Calculated properties

Rb₂KAu₃Bi₂ (space group R3̄m) by r2SCAN + SOC → valence-band spin splitting Δ<sub>v</sub> 0.00 meV, spin-splitting coefficient α<sub>VB</sub> 0.00 eV Å, conduction-band spin splitting Δ<sub>c</sub> 0.00 meV, conduction-band spin-splitting coefficient α 0.00 eV Å
triclinic C<sub>3</sub>H<sub>9</sub>N<sub>3</sub>O<sub>3</sub> (space group P-1) by r2SCAN + SOC → valence-band spin splitting Δ<sub>v</sub> 0.00 meV, spin-splitting coefficient α<sub>VB</sub> 0.00 eV Å, conduction-band spin splitting Δ<sub>c</sub> 0.00 meV, conduction-band spin-splitting coefficient α 0.00 eV Å